{"compound": "NaLiTa2O6", "space_group": "No. 146", "method": "SevenNet-l3i5 (machine-learned potential)", "bulk modulus [GPa]": 104}
{"compound": "Ga2AlP2As", "space_group": "P3m1", "system": "-3.6% biaxial strain in the (0001) plane", "method": "GGA-PBEsol", "hole mass (harmonic mean over directions) [m_e]": 0.225}
{"compound": "CoPtNi", "space_group": "No. 156", "method": "GGA-PBEsol", "formation energy [eV/atom]": 0.02}
{"compound": "CdMgO2", "space_group": "R-3m", "method": "HSE06@PBE", "calculated band gap [eV]": 2.92}
{"compound": "LiLaCdP2", "space_group": "Pmmm", "method": "LDA", "remark": "doubtful", "density of states within about 0.2 eV of the Fermi level [states/eV per atom]": 0.244}
{"compound": "ZrSnS3Se", "space_group": "P3m1", "system": "on the lattice of WSnS3Se", "method": "HSE06", "remark": "doubtful: the step to a band edge, which was taken from another method's bands, may not hold here", "calculated band gap [eV]": 0.41}
{"compound": "MoVS2Se2", "space_group": "P-6m2", "method": "PBE+D3(BJ)", "density of states within about 0.2 eV of the Fermi level [states/eV per atom]": 0.246, "spin polarisation near the Fermi level [%]": -6.27, "largest spin moment on one atom [μB]": 0.778}
{"compound": "3R-MoSSe", "space_group": "No. 160", "system": "+2% [11-20] uniaxial strain", "method": "GW (G₀W₀@PBE)", "calculated smallest direct gap [eV]": 2.038}
{"compound": "Nb2W2SSe7", "space_group": "No. 6", "system": "-2% isotropic strain within the (001) plane", "method": "PBE+D3(BJ)", "lattice constant a [Å]": 5.662, "lattice constant b [Å]": 3.272, "lattice constant c [Å]": 12.62, "density [g/cm³]": 8.083, "mean distance to the nearest neighbour [Å]": 2.504, "shortest distance from Se to its first shell of neighbours [Å]": 2.525}
{"compound": "GeSi9", "space_group": "No. 160", "system": "-2.25% isotropic strain within the (0001) plane", "method": "GGA-PBE", "lattice constant a [Å]": 3.799, "lattice constant c [Å]": 48.00, "density [g/cm³]": 2.703, "mean distance to the nearest neighbour [Å]": 2.343, "shortest distance from Ge to its first shell of neighbours [Å]": 2.360, "longest distance from Ge to its first shell of neighbours [Å]": 2.416}
{"compound": "HfSiC2", "space_group": "No. 160", "system": "+2% isotropic strain within the (0001) plane", "method": "GGA-PBEsol", "strain normal to the (0001) plane [%]": -1.093}
{"compound": "Ag2Cu3NiSn2", "space_group": "No. 6", "system": "-3% isotropic strain within the (100) plane", "method": "GGA-PBE", "volume [Å³/atom]": 15.8}
{"compound": "La2YCu3O6", "space_group": "No. 12", "system": "in the YIn2Cu3O6 lattice", "method": "GGA-PBEsol", "calculated band gap [eV]": 2.34}
{"compound": "HfSnSi2O8", "space_group": "I-4m2", "system": "+1% biaxial strain in the (110) plane", "method": "SevenNet-l3i5 (machine-learned potential)", "energy relative to the unstrained cell [meV/atom]": 2.050, "mean in-plane stress, positive in tension [GPa]": 2.968}
{"compound": "PbSn", "space_group": "No. 166", "method": "GGA-PBEsol", "density [g/cm³]": 9.616, "mean distance to the nearest neighbour [Å]": 3.403, "lattice constant a [Å]": 3.403, "lattice constant c [Å]": 16.84, "shortest distance from Pb to another atom [Å]": 3.403}
{"compound": "LiCa4GaAs4", "space_group": "Cm", "system": "+1.6% uniaxial strain along [001]", "method": "GGA-PBE", "volume [Å³/atom]": 24.7}
{"compound": "NaScI4", "system": "atomically thin sheet", "method": "r²SCAN", "ionization potential [eV]": 6.37}
{"compound": "Ge2SiC", "space_group": "Pmm2", "system": "at 5 GPa", "method": "GGA-PBEsol", "calculated band gap [eV]": 0.00}
{"compound": "Cu2MnNiF7", "space_group": "Imma", "method": "r²SCAN", "largest spin moment on one atom [μB]": 4.380}
{"compound": "Fe5Co4Ni", "space_group": "No. 123", "method": "GGA-PBEsol", "remark": "doubtful", "density of states within about 0.2 eV of the Fermi level [states/eV per atom]": 0.969}
{"compound": "Zn2SnGeO6", "space_group": "R3", "method": "GGA-PBEsol", "formation energy [eV/atom]": -1.59}
{"compound": "Sn3SO6", "space_group": "No. 11", "method": "LDA", "electron effective mass [m_e]": 0.81}
{"compound": "Mo2Re2S5Se3", "space_group": "No. 6", "system": "[010]–[001] shear strain: +3%", "method": "PBE+D3(BJ)", "remark": "doubtful: the cells may differ in a second way, such as a distortion that only some of them made, so their differences needn't come from the stated change", "mean distance to the nearest neighbour [Å]": 2.428, "shortest distance from Re to its first shell of neighbours [Å]": 2.388, "longest distance from Re to its first shell of neighbours [Å]": 2.543}
{"compound": "InGaSbAs", "space_group": "No. 25", "method": "PET-OMat-S (machine-learned potential)", "volume [Å³/atom]": 29.9}